First-principles data

| crystal | symmetry | case | experiment | functional | remark | result |
|---|---|---|---|---|---|---|
| NaYF4 (sodium yttrium tetrafluoride) | R-3m, No. 166 | - | - | PET-MAD-S 1.6 (machine-learned potential) | - | Voigt–Reuss–Hill shear modulus 36.55 GPa; modulus of elasticity (Hill average) 90.51 GPa; elastic stiffness constant C11 142.0 GPa; elastic stiffness constant C12 46.71 GPa; elastic stiffness constant C13 25.85 GPa; elastic stiffness constant C33 72.63 GPa |
| SnPtTe4 | - | isolated sheet, both in-plane lattice constants changed by +2.4% | - | DFT-PBEsol | - | nearest-neighbor distance averaged over all atoms 2.741 Å; out-of-plane distance between the outermost atoms 3.205 Å; minimum distance from Pt to its nearest neighbors 2.701 Å; maximum distance from Pt to its first-shell neighbors 2.702 Å |
| SiTa | I-4m2, No. 119 | - | - | DFT-PBEsol | - | ΔEf 0.11 eV/atom |
| La2NiSiSe6 | P4/mmm | - | - | DFT-r2SCAN | - | ΔEf -1.06 eV/atom |
| Co3Ni4Sn4 | P3m1, No. 156 | - | - | MACE-MPA-0 (machine-learned potential) | - | bulk modulus 144 GPa |
| L11 CuNi | - | - | - | SevenNet-0 (machine-learned potential) | - | ΔEf 0.02 eV/atom |
| Zn2LaSbO6 | R-3 | - | - | DFT-PBEsol | - | mean atomic volume 13.5 Å³ per atom |
| HfSSe | - | isolated sheet, both in-plane lattice constants changed by +0.8% | - | DFT-PBEsol | - | electron affinity 5.02 eV |
| ZnAl6SiN8 | Pm | - | - | PET-OMat-S (machine-learned potential) | - | mean atomic volume 10.6 Å³ per atom |
| ZrTi3O8 | P2 | - | - | DFT-r2SCAN | - | calculated band gap 3.17 eV |
| Zr2NbN3 | C2/m, No. 12 | - | - | PW91 | doubtful: it includes the strain energy of another functional's geometry | ΔEf -1.75 eV/atom |
| CoNiSi4 | P4/mmm, No. 123 | under uniaxial strain of -2.25% in the [100] direction, other dimensions fixed | - | DFT-PBE | - | nearest-neighbor distance averaged over all atoms 2.302 Å; minimum distance from Si to its nearest neighbors 2.292 Å; maximum distance from Si to its first-shell neighbors 2.759 Å |
| NiI2 (nickel diiodide) | - | isolated sheet | - | DFT-r2SCAN | - | ionization potential 5.87 eV |
| Mn2TlP3 | P-6m2 | at 9 GPa | - | DFT-PBE | - | calculated band gap 0.00 eV |
| NbW2ReS8 | Pmm2 | -0.8% uniaxial strain along [001] | - | GFN1-xTB (tight binding) | doubtful: it relaxed to a cell whose proportions differ from the given one's by over 8% | directionally averaged hole effective mass (harmonic mean) 1.269 m₀; E_strained − E_unstrained 0.522 meV/atom; σ_uniaxial (tensile > 0) -1.290 GPa |
| B6N5P | P-6m2, No. 187 | - | - | MACE-MPA-0+D3(BJ) (machine-learned potential) | - | mean atomic volume 9.8 Å³ per atom |
| AgCu2Sn | F-43m | - | - | DFT (LDA) | - | ΔEf 0.13 eV/atom |
| SnGeS4 | - | sheet | - | HSE06+D3(BJ) | - | electron affinity 5.34 eV |
| PtPdSi2 | Cc, No. 9 | - | - | DFT (LDA) | doubtful: it includes the strain energy of another functional's geometry | ΔEf -0.66 eV/atom |
| body-centered cubic metallic lithium | - | - | bulk modulus 12.1 GPa (bcc, single crystal, from stiffness constants) | MEAM (force field) | - | bulk modulus 16 GPa |
| CoNiCu2 | P3m1 | - | - | DFT-PBE | - | lattice parameter along the a axis 2.515 Å; c-axis lattice parameter 8.344 Å; density 8.890 g/cm^3; nearest-neighbor distance averaged over all atoms 2.485 Å; minimum distance from Ni to its nearest neighbors 2.455 Å; maximum distance from Ni to its first-shell neighbors 2.557 Å |
| InGaSb2 | P3m1 | - | - | PET-MAD-S 1.6 (machine-learned potential) | - | Voigt–Reuss–Hill shear modulus 24.60 GPa; modulus of elasticity (Hill average) 62.29 GPa; elastic stiffness constant C11 79.41 GPa; elastic stiffness constant C12 29.86 GPa; elastic stiffness constant C13 21.33 GPa; elastic stiffness constant C33 95.36 GPa |
| MnHgTe2 | R3m, No. 160 | - | - | DFT-PBEsol | not the ground state; doubtful | average DOS within approximately ±0.2 eV of the Fermi level 0.171 states/eV per atom; spin polarization around the Fermi energy -19.75 % |
| ZrMoN2 | P-6m2, No. 187 | - | - | DFT-r2SCAN | - | ΔEf -1.03 eV/atom |